Computed values

Cd3ZnS3Se (space group Amm2, no. 38), Au_Cd (next to 2 S and 2 Se), 1 in 12 / DFT (LDA) (remark: doubtful: the moment doesn't fit the electron count, so bands are partly filled on this k-mesh) / total spin moment per cell 0.802 Bohr magnetons / largest single-site spin moment (m_max) 0.167 Bohr magnetons
VCu2 (space group P6/mmm, no. 191), (10-11) slab, 10.0 Å film / hybrid DFT (HSE06) / theoretical electronic band gap 0.00 eV
rhombohedral zinc orthogermanate, Ga_Ge, 1 in 6 / DD-PBE0 / theoretical largest energy gap near the Fermi level 3.133 eV / theoretical ε(lowest unoccupied) − ε(highest occupied) 1.743 eV / total spin moment per cell 1 Bohr magnetons / largest single-site spin moment (m_max) 0.654 Bohr magnetons [experimental value: undoped Zn2GeO4 (R-3): band gap 4.68 eV]
BaZn2GeSi (space group I4mm, no. 107), Zn_Si (q = 0), 25-atom cell / hybrid DFT (HSE06) / D(E) averaged from about 0.4 eV below to about 0.4 eV above EF 0.181 states/eV per atom
Sc5As4Se (space group Immm, no. 71) / MACE-MPA-0 (machine-learned potential) / lowest ω_opt(Γ) (< 0 if imaginary) 84.29 1/cm
aluminum(III) oxide (Al2O3) (space group P21/c, no. 14), (001) slab, 7.5 Å film / hybrid DFT (HSE06) / mean distance to the closest neighbouring atom 1.733 Å / vertical distance between the film's topmost and bottommost nuclei 9.251 Å / minimum interatomic distance 1.698 Å
CaCoCuGe2 (space group I-4m2) / DFT (r2SCAN) / D(E) averaged from about 0.4 eV below to about 0.4 eV above EF 0.443 states/eV per atom / spin polarisation in the vicinity of the Fermi level -15.28 % / largest single-site spin moment (m_max) 1.387 Bohr magnetons
Rb2Li2ZrTe4 (space group C2, no. 5), Zr_Li (q = 0) (site 2 of 2), 36-atom cell / hybrid DFT (HSE06) / theoretical largest energy gap near the Fermi level 1.070 eV / theoretical ε(lowest unoccupied) − ε(highest occupied) 1.070 eV / total spin moment per cell 1 Bohr magnetons / largest single-site spin moment (m_max) 0.237 Bohr magnetons